Formula & Method & Remark & Dissociation energy D_0 [eV] \\
\hline
PF$_3$⁺ + Mo dissociation channel of gaseous Mo(PF$_3$)⁺ & ωB97M-V//ωB97X-D3(BJ) & not checked against measurements & 5.40 \\
gas-phase dissociation S(OH)(OEt)⁺ → S(OEt)⁺ + OH & ωB97M-V//ωB97X-D3(BJ) & not checked against measurements & 3.55 \\
gas-phase dissociation W(tBu)Cl5⁻ → WCl5 + tBu⁻ & ωB97M-V//ωB97X-D3(BJ) & not checked against measurements; far from the other functionals & 4.54 \\
breakup of the free negative ion SiO(OH)⁻ into Si(OH) and O⁻ fragments & ωB97M-V//ωB97X-D3(BJ) & not checked against measurements & 6.79 \\
the gas-phase dissociation GeCl3(NSi2H6)⁻ → GeCl3⁻ + NSi2H6 & ωB97M-V//ωB97X-D3(BJ) & not checked against measurements & 1.64 \\
the gas-phase dissociation TiOCl⁺ → TiO⁺ + Cl & ωB97M-V//ωB97X-D3(BJ) & not checked against measurements & 3.31 \\
gas-phase F-loss channel [IrF$_2$(NH$_2$)]⁺ → [IrF(NH$_2$)]⁺ + F & ωB97M-V//ωB97X-D3(BJ) & not checked against measurements & 3.76 \\
gas-phase H-loss channel [GeHBr$_2$]⁺ → [GeBr$_2$]⁺ + H & ωB97M-V//ωB97X-D3(BJ) & not checked against measurements & 3.01 \\